First-principles data

| formula | system | functional | remark | areal number density of film Hf to electrode Ru contacts [per nm²] | shortest distance from a film hafnium atom to an electrode ruthenium atom [Å] | average Hf(film)–Ru(electrode) contact distance [Å] |
|---|---|---|---|---|---|---|
| ferroelectric o-phase (Pca21) Hf0.5Zr0.5O2 (001) layer between two grounded O-terminated RuO2 (100) contacts | 8 cation planes thick, ordered alloy, rutile RuO2 strained to fit the film, abrupt single-domain model, polarization counted from cubic fluorite, with 1/2 O removed for each outermost cation at its top interface, polarized toward the top interface, polarity named as it started, at the interface that the polarization points toward | r2SCAN+rVV10 | not checked against measurements; the film didn't stay uniform, so its phase and any polarization are only the starting ones; the relaxation didn't fully converge; an electrode reconstructed; the film reconstructed here | 7.6 | 2.98 | 3.31 |